DFT results

hydroxylated (101) face of α-cristobalite (SiO2) bearing 4.9 Q³ silanols per nm², etch step (*CH2)SiF3 + H2O(g) → *CH3 + SiF3(OH)(g) (H2O breaking the last Si-C back bond), 1.63 nm² cell; transition-state theory on rev-vdW-DF2//r²SCAN+rVV10 (remark: r2SCAN+rVV10 missed its lab check on barriers); log10 of the rate of passage through the TS in s⁻¹ per free site from the gas-phase reactant at 1 Torr and 25 °C: -21.3; log10 of the rate of passage through the TS in s⁻¹ per free site from the gas-phase reactant at 1 Torr and 250 °C: -11.6; log10 of the rate of passage through the TS in s⁻¹ per free site from the gas-phase reactant at 1 Torr and 600 °C: -6.3; log base 10 of the per-second reaction rate constant of the adsorbed species at 25 °C: -19.8; log base 10 of the per-second reaction rate constant of the adsorbed species at 250 °C: -6.5; log base 10 of the per-second reaction rate constant of the adsorbed species at 600 °C: 0.5
Ge(111) with a monolayer of H (one on each outermost Ge atom), etch step (*Ge)GeHF2 + H2O(g) → *GeH + GeHF2(OH)(g) (H2O breaking the last Ge-Ge back bond), 1.25 nm² cell; transition-state theory on HSE06-D3(BJ)//r²SCAN+rVV10 with a ωB97M-V cluster correction (remark: r2SCAN+rVV10 missed its lab check on barriers); log10 of the rate of passage through the TS in s⁻¹ per free site from the gas-phase reactant at 1 Torr and 25 °C: -25.3; log10 of the rate of passage through the TS in s⁻¹ per free site from the gas-phase reactant at 1 Torr and 250 °C: -13.2; log10 of the rate of passage through the TS in s⁻¹ per free site from the gas-phase reactant at 1 Torr and 600 °C: -6.6; log base 10 of the per-second reaction rate constant of the adsorbed species at 25 °C: -20.1; log base 10 of the per-second reaction rate constant of the adsorbed species at 250 °C: -6.4; log base 10 of the per-second reaction rate constant of the adsorbed species at 600 °C: 0.9
(2×1) Si(100) with one hydrogen atom chemisorbed on each atom of the surface dimers, etch step (*Si)2(*SiH)Si• + COF2(g) → (*Si)2(*SiH)SiF + COF(g) (the dangling bond taking F from COF2), 1.18 nm² cell; transition-state theory on rev-vdW-DF2//r²SCAN+rVV10 (remark: r2SCAN+rVV10 missed its lab check on barriers; semilocal DFT tends to lower or remove radicals' barriers); log10 of the rate of passage through the TS in s⁻¹ per free site from the gas-phase reactant at 1 Torr and 25 °C: -8.5; log10 of the rate of passage through the TS in s⁻¹ per free site from the gas-phase reactant at 1 Torr and 250 °C: -3.7; log10 of the rate of passage through the TS in s⁻¹ per free site from the gas-phase reactant at 1 Torr and 600 °C: -0.8; log base 10 of the per-second reaction rate constant of the adsorbed species at 25 °C: -1.1; log base 10 of the per-second reaction rate constant of the adsorbed species at 250 °C: 4.8